Calculated properties

cubic perovskite CoO3Sr
functional: GGA-PBEsol
unit cell dimension a: 3.777 angstrom
crystallographic density D_x: 5.998 g/cm^3
average nearest-neighbor distance ⟨d_NN⟩: 2.045 angstrom
shortest O–neighbor distance in the first coordination shell: 1.888 angstrom
longest O–X distance (X = first-shell neighbor): 1.888 angstrom
experiment: a = 3.855 Å (cubic perovskite), density 5.605 g/cm³ (perovskite, from unit-cell volume)

TiVGe2 (Pmmm), at 1.5 GPa
functional: GGA-PBEsol
unit cell dimension a: 3.489 angstrom
length of lattice vector b: 3.741 angstrom
c: 4.478 angstrom
crystallographic density D_x: 6.934 g/cm^3
average nearest-neighbor distance ⟨d_NN⟩: 2.558 angstrom
shortest Ge–neighbor distance in the first coordination shell: 2.558 angstrom

Al2As3Cr6GaMg (#187), -0.5% (0001) biaxial strain
functional: GGA-PBE
unit cell dimension a: 4.977 angstrom
c: 8.498 angstrom
crystallographic density D_x: 6.236 g/cm^3
average nearest-neighbor distance ⟨d_NN⟩: 2.546 angstrom
shortest Mg–neighbor distance in the first coordination shell: 2.841 angstrom
longest Mg–X distance (X = first-shell neighbor): 3.253 angstrom

Nb2Mo2Se5Te3 (Pm)
functional: r2SCAN+D3(BJ)
unit cell dimension a: 6.008 angstrom
length of lattice vector b: 3.467 angstrom
c: 13.35 angstrom
crystallographic density D_x: 6.900 g/cm^3
average nearest-neighbor distance ⟨d_NN⟩: 2.608 angstrom
interaxial angle β in the conventional cell: 90.22 deg

TiTaNbC3 (I4mm), -0.5% uniaxial strain along [110]
functional: r2SCAN meta-GGA
unit cell dimension a: 3.131 angstrom
c: 13.29 angstrom
crystallographic density D_x: 9.121 g/cm^3
average nearest-neighbor distance ⟨d_NN⟩: 2.176 angstrom
shortest C–neighbor distance in the first coordination shell: 2.161 angstrom
longest C–X distance (X = first-shell neighbor): 2.300 angstrom

ScAlO3 (R32), at 8 GPa
functional: GGA-PBEsol
unit cell dimension a: 5.017 angstrom
c: 13.36 angstrom
crystallographic density D_x: 4.102 g/cm^3
average nearest-neighbor distance ⟨d_NN⟩: 1.932 angstrom
shortest Al–neighbor distance in the first coordination shell: 1.887 angstrom
longest Al–X distance (X = first-shell neighbor): 1.969 angstrom
experiment: ScAlO3 (perovskite, Pnma) at ambient pressure: density 4.28 g/cm³

YGaN2 (yttrium gallium nitride) (#156), under 3 GPa
functional: GGA-PBE
unit cell dimension a: 3.532 angstrom
c: 5.477 angstrom
crystallographic density D_x: 5.237 g/cm^3
average nearest-neighbor distance ⟨d_NN⟩: 2.031 angstrom
mean bond length between the Y site and its 4 nearest neighbours: 2.201 angstrom

WTaSe2Te2 (P-6m2), +1.6% uniaxial strain along [1-100]
functional: rev-vdW-DF2
unit cell dimension a: 3.532 angstrom
c: 13.45 angstrom
crystallographic density D_x: 8.978 g/cm^3
average nearest-neighbor distance ⟨d_NN⟩: 2.675 angstrom
shortest Se–neighbor distance in the first coordination shell: 2.615 angstrom
longest Se–X distance (X = first-shell neighbor): 2.628 angstrom

CaHfTa2O8 (calcium hafnium tantalum oxide) (#3), -2.4% uniaxial deformation along [001]
functional: GGA-PBE
unit cell dimension a: 5.021 angstrom
length of lattice vector b: 5.876 angstrom
c: 5.139 angstrom
crystallographic density D_x: 7.764 g/cm^3
average nearest-neighbor distance ⟨d_NN⟩: 1.978 angstrom
shortest Ta–neighbor distance in the first coordination shell: 1.894 angstrom

intermetallic RuAl2 (#139), under 10 GPa
functional: GGA-PBEsol
unit cell dimension a: 3.076 angstrom
c: 8.285 angstrom
crystallographic density D_x: 6.569 g/cm^3
average nearest-neighbor distance ⟨d_NN⟩: 2.548 angstrom
shortest Al–neighbor distance in the first coordination shell: 2.548 angstrom
longest Al–X distance (X = first-shell neighbor): 3.076 angstrom
experiment: RuAl2 (Fddd) at ambient pressure: density 6.206 g/cm³ (X-ray)

Sr2TiRuO6 (I4/m)
functional: GGA-PBE
unit cell dimension a: 5.573 angstrom
c: 7.919 angstrom
crystallographic density D_x: 5.673 g/cm^3
average nearest-neighbor distance ⟨d_NN⟩: 2.111 angstrom

Ca2Ti2MnO8 (calcium titanium manganese oxide) (#12), +2% (001) biaxial strain
functional: GGA-PBEsol
unit cell dimension a: 11.25 angstrom
length of lattice vector b: 6.147 angstrom
c: 4.860 angstrom
crystallographic density D_x: 3.807 g/cm^3
average nearest-neighbor distance ⟨d_NN⟩: 1.960 angstrom
shortest Ti–neighbor distance in the first coordination shell: 1.909 angstrom

Li2TiMoO6 (lithium titanium molybdenum oxide) (#123)
functional: GGA-PBE
unit cell dimension a: 3.852 angstrom
c: 7.736 angstrom
crystallographic density D_x: 3.671 g/cm^3
average nearest-neighbor distance ⟨d_NN⟩: 1.990 angstrom
shortest Li–neighbor distance in the first coordination shell: 2.313 angstrom
longest Li–X distance (X = first-shell neighbor): 2.313 angstrom

O4SiTi (#216)
functional: GGA-PBE
unit cell dimension a: 7.949 angstrom
crystallographic density D_x: 1.851 g/cm^3
average nearest-neighbor distance ⟨d_NN⟩: 1.662 angstrom

AsBrInTl (#69), -1.5% (001) biaxial strain
functional: GGA-PBE
unit cell dimension a: 7.144 angstrom
length of lattice vector b: 11.06 angstrom
c: 12.46 angstrom
crystallographic density D_x: 6.395 g/cm^3
average nearest-neighbor distance ⟨d_NN⟩: 2.893 angstrom
shortest In–neighbor distance in the first coordination shell: 2.672 angstrom

SbNbO4 (P21/c), started as P21/c
functional: r2SCAN meta-GGA
unit cell dimension a: 7.617 angstrom
length of lattice vector b: 5.384 angstrom
c: 8.360 angstrom
crystallographic density D_x: 5.504 g/cm^3
average nearest-neighbor distance ⟨d_NN⟩: 1.915 angstrom
interaxial angle β in the conventional cell: 101.2 deg
experiment: SbNbO4 (stibiocolumbite, Pna21): density 5.728 g/cm³ (calculated from X-ray cell)